First-principles data

Formula & System & Method & Remark & Result \\
\hline
bare anatase TiO2(001) surface & etch step *OH + *OH → *O + H2O(g) (H2O forming from OH and a neighbouring OH; once the site has reacted with 2 HCl), 1.28 nm² slab cell & r2SCAN+rVV10 & the reference surface relaxed to a lower form; the saddle covers only a later part of the step; the surface is metastable, as it has a lower form & oxygen-hydrogen distance in the transition-state geometry, for the bond that forms 1.32 Å; interatomic O-H distance in the activated complex (bond cleaved by the reaction) 1.12 Å; r‡(O-Ti), shorter of two cleaved bonds 1.97 Å; O–Ti distance at the saddle point, longer of two bonds broken by the reaction 5.08 Å; minimum possible magnitude of the TS imaginary frequency 816 1/cm \\
bare rutile SnO2(110) & etch step *OH + *OH → *O + H2O(g) (H2O forming from OH and a neighbouring OH; once the site has reacted with 2 HBr), 1.29 nm² cell & r2SCAN+rVV10 & sensitive to the slab's thickness & O-H distance at the transition state (a bond that the reaction forms) 1.25 Å; oxygen–hydrogen separation in the transition state for the bond that breaks 1.26 Å; O···Sn distance in the TS, shorter of the two bonds that break 2.12 Å; O-Sn distance at the TS (longer of the two bonds cleaved) 3.28 Å; lower bound on the magnitude of the TS imaginary frequency 1303 1/cm \\